* single Zn adatom on a free-standing pristine 1H-MoSe2 monolayer: r2SCAN+rVV10 (remark: not checked against measurements) through-plane migration barrier across the sheet from the landing site 3.32 eV